Calculated properties

## Mg30CuSrO32 [P4/mmm]
r²SCAN+U results
computed band gap: 2.4 eV